Computed values

compound & space group & case & functional & heat of formation [eV per atom] \\
\hline
Ir36Zn21Al12Si3H & Cm & NSP calculation & r²SCAN & -0.6 \\